DFT results

Q: What does PBEsol on r2SCAN+rVV10 geometries give for rutile TiO2 with 1 Ti replaced by Al and 1 by P in a supercell of 16 formula units (lowest arrangement found, stress-free, space group P1, the ideal rutile cell's axes a ≤ b) (remark: this method missed its lab check; the rutile cell can't hold a distortion that may lower it)?
A: The ion-clamped dielectric constant in the a direction is 6.29, the bb component of the electronic dielectric tensor is 6.34 and the clamped-ion dielectric constant in the c direction is 7.53.

Task: estimate the LC-ωPBE-D3(BJ)/SMD//B3LYP-D4 result for the aqueous cleavage of the Si-N bond of Si(NH2)2(OH)-NHSiH3 (a cluster model of silicon nitride) by H2O2 (keeping its O-O bond) (3 further explicit waters, etchant at 1 mol/L, associative path) (remark: this method missed its lab check).
Answer: TS4 Gibbs energy ΔG referenced to the separate reactants at 25 °C (Si–N bond rupture) 39.3 kJ/mol and relative free energy of the product complex (PC) at 25 °C, with the sum of the isolated reactants set to zero -31.8 kJ/mol

Task: estimate the r2SCAN + T-matrix and Boltzmann transport result for the W(B) defect in cubic boron nitride (charge +1, 2 unpaired electrons, no free-carrier scattering, 1e20 defects/cm³) (remark: this method missed its lab check on dopants that give free carriers; the defect's scattering is probably a little low; leaves out scattering by the defect's spin or reorientation).
Answer: lattice thermal conductivity suppression (1 − κL/κL,0) at 300 K 66 % and extra thermal resistivity at T = 300 K 2.4 m K/kW

Q: What does r2SCAN on HSE06 geometries give for interstitial B in monoclinic HfO2 (space group P21/c) (charge 0, spin 1/2, about C1 symmetry, nucleus: O with 3 Hf at 2.01 to 2.11 Å, 2.63 Å from the atom with the most spin) (remark: this charge is never the stable one)?
A: The ¹⁷O CQ is 0.70 MHz and the Voronoi spin population of the atom is 0.025 electrons.

Q: What does r²SCAN give for the (P(Si)–C(Si)) defect complex in 4H-silicon carbide (4H polytype, charge +1, C1 symmetry, local vibrational mode: the 7th highest of 7, in a phonon gap) (remark: its lab check passed, but had no case like this)?
A: The harmonic vibrational frequency is 645 cm^-1 and the harmonic frequency with ¹³C substituted for ¹²C at the defect C atom is 644 cm^-1.

Task: estimate the HSE06 result for the Al(Si) defect in β-silicon nitride (space group P6_3/m) (charge 0, spin 1/2, about Cs symmetry, nucleus: Si with 4 N at 1.72 to 1.77 Å, 1.77 Å from the atom with the most spin, mean of 2 alike).
Answer: Voronoi spin population of the atom 0.001 electrons, s-orbital spin population in the atom's PAW sphere -0.003 electrons, p contribution to the site's PAW-sphere spin magnetisation -0.006 electrons and d-orbital spin population in the atom's PAW sphere 0.005 electrons

Task: estimate the transition-state theory on optB88-vdW//r2SCAN+rVV10 result for the reaction Hf(NO3)4 → Hf(NO3)4* (between the inhibitors) at a full inhibitor layer of acetylacetone (enol) (bound by Hacac → C5H7O2* + ½ H2; 2.5 per nm²) on clean ruthenium (0001) surface (1.57 nm² cell, gas at 10 Pa) (remark: not checked against measurements; from a constrained structure, not a true saddle; the adsorbed precursor is ionized, so this holds only at about one per cell; the inhibitors move aside, over an unknown barrier; the top may be a constrained point on the way into the layer; with estimated vibrations).
Answer: log10(k/s⁻¹) from the adsorbed state at 250 °C 3.8

Task: estimate the scalar-relativistic ωB97M-V result for an isolated Kr⁰–I⁰ atom pair (lowest electronic state found, relative to the separate atoms) (remark: not checked against measurements).
Answer: two-body interaction energy at 0.7 Å separation 966.8 eV, two-body interaction energy at 0.8 Å separation 590.5 eV, two-body interaction energy at 0.9 Å separation 373.5 eV, two-body interaction energy at 1 Å separation 247.0 eV, two-body interaction energy at 1.1 Å separation 169.0 eV and two-body interaction energy at 1.2 Å separation 117.9 eV